Computed values

r²SCAN+U gives tetragonal Cl<sub>5</sub>MnTi (I4<sub>1</sub>/a, #88) (remark: the magnetic order is undecided) a net moment of 0.57 μB/atom.
r2SCAN predicts that orthorhombic HfIrOs (Pnma, #62) has an energy of formation of -0.53 eV/atom.
r²SCAN+rVV10 gives monoclinic FeI<sub>6</sub>K<sub>2</sub>Li (P2<sub>1</sub>/c, #14) a largest atomic moment of 3.86 μB, a magnetisation of 0.00 T and a lead of parallel spins over the best other order of -13 meV per magnetic atom.
r2SCAN gives tetragonal BiSc<sub>2</sub> (I4/mmm, #139) a volume of 24.2 Å³/atom.
HSE06 predicts that rhombohedral BiGe<sub>3</sub>Te<sub>5</sub>Tl (R3m, #160) has a calculated least direct gap of 0.32 eV.
G0W0@HSE06 gives tetragonal AsRbSr (P4/nmm, #129) (start: HSE06) a least direct gap by G0W0 from HSE06 of 2.31 eV and an excess of the least direct gap over the band gap by G0W0 from HSE06 of 0.16 eV.
r2SCAN predicts that Eu3SbBr3 (Pm-3m) has a calculated band gap of 0.00 eV.
r²SCAN+rVV10 predicts that monoclinic HfNi<sub>2</sub>Te<sub>3</sub> (P2<sub>1</sub>/m, #11) has a density of 7.90 g/cm³, an energy above competing phases of 14 meV/atom, a cohesive energy of 4.55 eV/atom and a states at Fermi level of 0.64 per eV per atom.
r²SCAN+U+rVV10 predicts that tetragonal Cl<sub>12</sub>Fe<sub>3</sub>Rb<sub>4</sub> (I4/mmm, #139) has a net moment of 0.00 μB/atom.
r2SCAN predicts that tetragonal ClFYb (P4/nmm, #129) has an energy of formation of -3.38 eV/atom.
r2SCAN gives tetragonal Mg<sub>2</sub>N<sub>5</sub>Ti<sub>3</sub> (I4<sub>1</sub>/a, #88) an energy of formation of -1.65 eV/atom.
In the lab, FLi (Fm-3m) shows a shear modulus of 48.5 GPa and a Young's modulus of 110 GPa. PBE predicts that FLi has a shear modulus of 46 GPa and a Young's modulus of 113 GPa.
r²SCAN+rVV10 predicts that orthorhombic Au<sub>3</sub>CsNa<sub>2</sub>S<sub>3</sub> (Pmma, #51) has a calculated band gap of 2.17 eV.
r²SCAN+D4 gives monoclinic BrITe<sub>2</sub> (C2/m, #12) a volume of 37.5 Å³/atom.
PBE gives orthorhombic Al<sub>2</sub>CsI<sub>7</sub> (Fdd2, #43) a volume of 86.8 Å³/atom.
HSE06 gives K2Zn3Te4 (P42/nnm) a calculated band gap of 2.19 eV.